Computed values

* In₄P₃Cl₃ (space group #2), ε_biax = -1% in the (001) plane: PBE+D3(BJ) computed E_gap 0.0 eV
* GeSSe, sheet: HSE06 hybrid DFT computed E_gap 0.8 eV
* L11 PtCu (space group R-3m): LAK computed E_gap 0.0 eV
* Si₂CGe (space group #122), ε_biax = -1% in the (001) plane: PBE0@PBE computed E_gap 1.8 eV
* HfSeO, sheet: GGA-PBE computed E_gap 1.2 eV
* ordered Ge₁.₅Si₁.₅N₄ (space group #174): PBE0 computed E_gap 5.4 eV
* In₂Al₂N₃Sb (space group #156), ε_biax = -3% in the (0001) plane: r2SCAN meta-GGA computed E_gap 0.0 eV
* HfWS₃Se (space group #156): DFT-LDA computed E_gap 0.0 eV
* ordered In₁.₅Ga₀.₅O₃ (space group #146), ε_biax = +2.4% in the (0001) plane: GGA-PBE computed E_gap 0.9 eV
* Pb₄Sn₃Te₇ (space group #12), +3% strain along [100], no Poisson relaxation: MS2 computed E_gap 0.4 eV
* Pb₂HfTiO₆ (space group #99), ε_biax = -0.75% in the (100) plane: GGA-PBE computed E_gap 2.4 eV
* ordered Cd₀.₇₅Hg₀.₂₅Te (space group #6): PBE+D3 computed E_gap 0.2 eV; vs measured: Cd0.75Hg0.25Te (alloy, F-43m): optical gap = 1.03 eV (film, electrodeposited, annealed at 300 C, optical absorption)
* GaAl₂PAs₂ (space group #156), at a pressure of 3 GPa: GW (G0W0 from PBE) computed E_gap 1.8 eV
* ordered Ga₀.₈Al₀.₂As (space group #44): PBE0@PBE computed E_gap 2.1 eV; vs measured: Ga0.8Al0.2As (alloy, F-43m): band gap = 1.76 eV (film, low temperature, -400 mV bias, photocurrent onset)
* RhCuAl₄ (space group #97): GGA-PBEsol computed E_gap 0.0 eV
* GaAlNP (space group R3m), at 2.5 GPa: WC computed E_gap 0.0 eV